{"compound": "TaNbRu3", "space_group": "Cmcm", "method": "r2SCAN meta-GGA", "D(E) averaged from about 0.4 eV below to about 0.4 eV above E_F [states/eV per atom]": 0.631}